Compound; Space group; System; Functional; Result
In2Au3Pd2; C2/m; -; MACE-MPA-0 (machine-learned potential); minimum optical phonon frequency ω_min at the Γ point (imaginary modes negative) 47.33 cm^-1
ordered GaSe0.5S0.5; Pm; ultrathin sheet, 1L nanosheet; PBEsol+D3(BJ); conduction-band effective mass 0.20 mₑ
Cu2ZrSi2; I4/mmm; -; DFT-PBEsol; "elastic modulus C33 259.7 GPa; elastic modulus C44 79.25 GPa; polycrystalline Poisson's ratio ν (Hill average) 0.293; longitudinal sound velocity vl (polycrystalline) 6.321 km/s; transverse elastic wave velocity in the polycrystal 3.418 km/s; ΘD (elastic) 470.7 K"
ordered In0.8Al0.2As0.2Sb0.8; Imm2; -; DFT-PBEsol; bulk modulus K 47 GPa
(100)-oriented YSrSe2F surface; P4/nmm; 4.1-Å-thick slab; DFT-PBEsol; electron affinity 3.63 eV
Bi3Mg2Sr4P; Cm; -; PET-OMat-S (machine-learned potential); formation enthalpy -0.81 eV atom⁻¹
(11-20)-oriented Co2La surface; P6/mmm; 9.7-Å-thick slab; HISS; calculated bandgap energy 0.00 eV
Ti6C2NO3; C2/m; neutral vacant C site, 36-atom supercell; DFT-r2SCAN; DOS within ~0.4 eV of EF 0.462 states/eV per atom